First-principles data

## Th2GeO6 in I41/acd
r2SCAN results
calculated band gap E$_g$: 5.01 eV

## tetragonal Se4 Sn1 Zn2 in I-42m
HSE06 results
calculated band gap E$_g$: 2.06 eV

## tetragonal Be1 Li1 O4 P1 in I-4
HSE06 results
calculated band gap E$_g$: 8.57 eV

## orthorhombic B4 La2 Rh3 Ru2 in Fmmm
r2SCAN results
calculated band gap E$_g$: 0.00 eV

## trigonal Fe2 Si1 W1 in P3m1
r2SCAN results
calculated band gap E$_g$: 0.00 eV

## hexagonal Ag3 Te2 Tl1 in P-6
PBE results
calculated band gap E$_g$: 0.00 eV

## Lu4BiO4Br in Imma
DD-r²SCANH with spin-orbit coupling results
calculated band gap E$_g$: 1.74 eV

## orthorhombic Cs1 Te3 Y1 Zn1 in Cmcm
HSE06 results
calculated band gap E$_g$: 2.11 eV

## monoclinic Cl3 Hg1 Rb1 in C2/m
r²SCAN+rVV10 results
calculated band gap E$_g$: 2.46 eV

## cubic Ni1 Ti1 V1 Zn1 in F-43m
r2SCAN results
calculated band gap E$_g$: 0.00 eV

## hexagonal Ga3 N1 U5 in P6$_3$/mcm, spin-unpolarized
r2SCAN results
calculated band gap E$_g$: 0.00 eV

## triclinic P2 S4 Se2 Sn1 in P1
HSE06 results
calculated band gap E$_g$: 1.60 eV